## Sc2HPO in P3m1
r²SCAN+D4 results
magnetization M: 0.00 μB/atom

## scheelite-type ZrGeO4
HSE results
magnetization M: 0.00 μB/atom